Computed values

When the Li + Li system (two neutral atoms in free space) (lowest electronic state found, interaction energy divided by the bare nuclear Coulomb repulsion) is calculated with scalar-relativistic r2SCAN (remark: not checked against measurements), the ratio of the interatomic potential to the unscreened nuclear Coulomb repulsion at 0.6 Å is 0.135, the ratio of the interatomic potential to the unscreened nuclear Coulomb repulsion at 0.7 Å is 0.0994, the ratio of the interatomic potential to the unscreened nuclear Coulomb repulsion at 0.8 Å is 0.0754, the ratio of the interatomic potential to the unscreened nuclear Coulomb repulsion at 0.9 Å is 0.0595, the ratio of the interatomic potential to the unscreened nuclear Coulomb repulsion at 1 Å is 0.0489 and the ratio of the interatomic potential to the unscreened nuclear Coulomb repulsion at 1.1 Å is 0.0416.

When a free pair of neutral cobalt and indium atoms (lowest electronic state found, interaction energy divided by the bare nuclear Coulomb repulsion) is calculated with scalar-relativistic r2SCAN (remark: not checked against measurements), the ratio of the interatomic potential to the unscreened nuclear Coulomb repulsion at 0.3 Å is 0.132, the ratio of the interatomic potential to the unscreened nuclear Coulomb repulsion at 0.35 Å is 0.103, the ratio of the interatomic potential to the unscreened nuclear Coulomb repulsion at 0.4 Å is 0.0822, the ratio of the interatomic potential to the unscreened nuclear Coulomb repulsion at 0.45 Å is 0.0667, the ratio of the interatomic potential to the unscreened nuclear Coulomb repulsion at 0.5 Å is 0.0539 and the ratio of the interatomic potential to the unscreened nuclear Coulomb repulsion at 0.6 Å is 0.0340.